| compound | case | method | remark | result |
|---|---|---|---|---|
| gaseous Y(SH)3⁻ | doublet, anion of: tris(sulfanyl)yttrium | ωB97X-D3(BJ) | - | Hirshfeld charge on Y 0.17 e; least positive Hirshfeld charge on one sulfanyl ligand -0.39 e; most positive Hirshfeld charge on one sulfanyl ligand -0.38 e; Hirshfeld spin density on Y 0.86; lowest Hirshfeld spin population on one sulfanyl ligand 0.02; highest Hirshfeld spin population on one sulfanyl ligand 0.06 |
| O vacancy near the amorphous HfO₂/amorphous InGaZnO₄ interface | 6.7 Å into the amorphous InGaZnO4 from interface 2, total charge 0, reaction: the O vacancy + H2 → 2 H on its cations | r²SCAN | one path at one site in one model; may include a change elsewhere in the stack; the reactants have a lower arrangement; not checked against measurements | initial-state energy relative to the isolated neutral site and gas-phase H₂ 0.70 eV |